Computed values

r2SCAN gives Pt2B (space group P63/mmc, No. 194) an energy of formation of -0.19 eV/atom.
HSE06 predicts that Sr2Fe2O5 (space group Fmmm) has an energy of formation of -2.30 eV/atom. Experimentally, Sr2Fe2O5 (Ima2) has a formation enthalpy of -509.6 kcal/mol (298 K).
r2SCAN predicts that Ni2CrS4 (space group Imma) has an energy of formation of -0.67 eV/atom.
r2SCAN+rVV10 gives ordered CuGa0.5Al0.5Te2 (space group I-4, No. 82) an energy of formation of -0.36 eV/atom.
r2SCAN gives Ti4GaC2 (space group Cmcm) an energy of formation of -0.81 eV/atom.
r2SCAN predicts that ZnInAsTe (space group R3m, No. 160) has an energy of formation of -0.47 eV/atom.
r2SCAN gives Sc2Rh3Au3 (space group P4mm, No. 99) an energy of formation of -0.70 eV/atom.
r2SCAN predicts that Ta11PtSi24 (space group C2, No. 5) has an energy of formation of -0.40 eV/atom.
r2SCAN gives OsAl2 (space group P6422, No. 181) (spin polarization neglected) an energy of formation of -0.61 eV/atom.
r2SCAN gives SrPd2Si2 (space group I4/mmm) an energy of formation of -0.76 eV/atom.
r2SCAN+rVV10 gives anatase TiO2 (space group I41/amd, No. 141) an energy of formation of -3.37 eV/atom. When it is measured, the formation enthalpy is -3.246 eV/atom (anatase, 298 K).
r2SCAN+rVV10 gives Tb2Ni2Sn (space group P4/mbm, No. 127) an energy of formation of -0.62 eV/atom.
r2SCAN gives Hf12Zn12N4Cl (space group R3m, No. 160) (spin polarization neglected) an energy of formation of -0.76 eV/atom.
r2SCAN+U gives Al2VO5 (space group Cmcm, No. 63) an energy of formation of -3.01 eV/atom.
r2SCAN gives ZrW15C16 (space group Fmm2) an energy of formation of -0.14 eV/atom.
r2SCAN+rVV10 gives Ag2HgSiSe4 (space group Pc) an energy of formation of -0.30 eV/atom.
r2SCAN+rVV10 gives KGe3AsP2 (space group Pnma) an energy of formation of -0.25 eV/atom.
r2SCAN predicts that La4ScTe5 (space group R-3m, No. 166) has an energy of formation of -1.71 eV/atom.
r2SCAN gives Ni2PdP (space group Cmcm, No. 63) an energy of formation of -0.49 eV/atom.
r2SCAN gives Ti5V (space group Amm2) an energy of formation of 0.04 eV/atom.
r2SCAN predicts that Hf2Ti3Ge4 (space group P21/c, No. 14) has an energy of formation of -0.82 eV/atom.
r2SCAN+rVV10 predicts that RbMg4As2P (space group P4/mmm, No. 123) has an energy of formation of -0.80 eV/atom.
r2SCAN+rVV10 gives MgPdF6 (space group R-3, No. 148) an energy of formation of -2.39 eV/atom.
r2SCAN+U predicts that Ba7Cu24MgO32 (space group Cm, No. 8) has an energy of formation of -1.32 eV/atom.
r2SCAN gives LiTbS2 (space group R-3m, No. 166) an energy of formation of -2.12 eV/atom.
r2SCAN+rVV10 gives Ga2SbSe (space group I41/amd, No. 141) an energy of formation of -0.21 eV/atom.
r2SCAN gives ZrFeAl (space group Amm2, No. 38) an energy of formation of -0.40 eV/atom.
r2SCAN predicts that KCaBr3 (space group Cmcm, No. 63) has an energy of formation of -2.21 eV/atom.
r2SCAN+rVV10 gives Sr8AuBi5 (space group I-4) an energy of formation of -1.07 eV/atom.
r2SCAN+rVV10 gives PtIn31Te16Se32 (space group Cm, No. 8) an energy of formation of -0.55 eV/atom.
LDA predicts that ordered Hf0.5Zr0.5N (space group R-3m, No. 166) has an energy of formation of -2.13 eV/atom.
HSE06 gives Sr3ZnV12O32 (space group Cm, No. 8) an energy of formation of -2.56 eV/atom.